Calculated properties

According to r2SCAN meta-GGA, the (100) surface of Ba2HfO4 (I4/mmm) (ending in Ba2HfO4 over Ba2HfO4, from the bulk band edges) has an ionization energy of 4.23 eV.